Formula	System	Theory	Remark	Result
In-Ga-Zn oxide (amorphous, 2:1:1 metal atomic ratio)	O atom (bonded to 2 In and 1 Ga; 2.79 Å from the defect) at an O vacancy holding one H (charge +1; as H on metal; the missing O was bonded to 2 In, 1 Ga and 1 Zn; nearest metals In at 2.1 Å, Zn at 2.2 Å, In at 2.2 Å, Ga at 2.5 Å and Zn at 3.0 Å)	r²SCAN	such values missed their lab check; a learned potential made the glass	quadrupole coupling C_Q of ¹⁷O 4.16 MHz; field-gradient asymmetry η 0.35
α-cristobalite SiO2(101) with 4.9 single silanols per nm²	surface O atom (bonded to Si, and to Si of the adsorbate; 0.1 Å above the adsorbate-free surface's top heavy atom) beside the adsorbed product of the step O-SiH(NMe2)2* + H2O → O-SiH(NMe2)(OH)* + HNMe2 (earlier: SiH(NMe2)3 binds at O-H and loses NMe2 as HNMe2), coverage 0.61 per nm²	HSE06 ΔSCF on r2SCAN+rVV10 geometries	its lab check passed, but had no case like this; the product may have lower forms	core-level O 1s binding energy (from the vacuum level of the adsorbate-free surface, calibrated to one measured line) 537.78 eV; core-level O 1s binding-energy shift (relative to the substrate's own line) -0.17 eV